First-principles data

Compound  Symmetry  Theory  net magnetization [μB per atom]
Na₃AuO₂  Fmmm  r2SCAN  0.0